Computed values

CrPd6Au5 in Immm; r²SCAN; magnitude of the Cr quadrupole coupling constant 1.20 MHz
Y2ScAl in P4mm; r²SCAN; magnitude of the Al quadrupole coupling constant 5.98 MHz; highest NQR transition frequency for Al 1.79 MHz
PtTi3Te6 in R-3, rhombohedral; r²SCAN; platinum electric field gradient (Vzz) -2.59 ×10²¹ V/m²; platinum electric field gradient (EFG) asymmetry parameter 0.00
TiAu2Zn6 in C2/m, monoclinic; r²SCAN; magnitude of the Au quadrupole coupling constant 231 MHz; highest NQR transition frequency for Au 116 MHz
Sc6Co5Rh in Cmmm, orthorhombic; r2SCAN+SOC; magnetic anisotropy constant K 0.0043 MJ/m³; magnetic anisotropy energy (MAE) 0.0010 meV per magnetic atom
monoclinic lanthanum orthovanadate, vanadium-on-La antisite defect; DD-RSH-CAM; transition level (2+/0) above Ev 2.70 eV; transition level (2+/0) below Ec 3.99 eV
tetragonal BiOCl in P4/nmm, S on Cl's site; r2SCAN+rVV10 with HSE06 band edges (remark: further charges may be stable); transition level (3+/+) above Ev 1.06 eV; transition level (3+/+) below Ec 2.52 eV
caesium hexafluoroiridate(IV) in P-3m1, trigonal; r²SCAN; iridium electric field gradient (Vzz) 44.2 ×10²¹ V/m²; iridium electric field gradient (EFG) asymmetry parameter 0.00
Pb15TiO17 in Pmm2, orthorhombic, neutral V_Ti, Ti-rich; r2SCAN+rVV10; formation energy without structural relaxation 16.14 eV
tellurantimony (antimony tritelluride), electron carriers; HSE06+SOC; maximum S²σ/τ at 300 K for abs(S) ≥ 100 μV/K 2.9 ×10¹⁰ W/(m K² s)
Pt2MnIn in I4/mmm, tetragonal; r2SCAN+SOC; magnetic anisotropy constant K -3.25 MJ/m³
Li4SnRuO6 in C2, monoclinic; r2SCAN shifted to the HSE06 gap; direct absorption coefficient at 589 nm 4.2 per μm
Mo2TeSe2S in P3m1, electrons; HSE06+SOC; maximum S²σ/τ at 300 K 0.57 ×10¹⁰ W/(m K² s); maximum S²σ/τ at 600 K 1.4 ×10¹⁰ W/(m K² s); maximum S²σ/τ at 900 K 1.9 ×10¹⁰ W/(m K² s)
EuMgF4 in Cmcm; r2SCAN+SOC; m_orb(Eu) for M ∥ a 0.004 Bohr magnetons; orbital contribution to the Eu magnetic moment with spins oriented along the c axis 0.005 Bohr magnetons
Fd-3m ZnGa2O4(100) on P42/nmc Zn3P2(001); r2SCAN+rVV10 with HSE06 band edges (remark: this method missed its lab check); valence band discontinuity ΔEv (positive if higher in the film) -4.44 eV; conduction band discontinuity ΔEc (positive if higher in the film) -1.20 eV
RbCr(SO4)2 in P-3, trigonal, at 600 K; r2SCAN+U; phonon thermal conductivity along the a axis 1.9 W/(m·K); κL along b 1.9 W/(m·K)